At the r²SCAN level, crystalline Nb3TiC4 on amorphous HfO2 with 7 O/nm² between them (remark: a learned potential made the glass) shows a vacuum work function of the electrode cleaved from the insulator of 5.440 eV.

According to r²SCAN, Sn on amorphous HfSiO4 (remark: a learned potential made the glass) has a vacuum work function of the electrode cleaved from the insulator of 4.249 eV and an unrelaxed interfacial separation energy per unit area of 0.261 J m-2.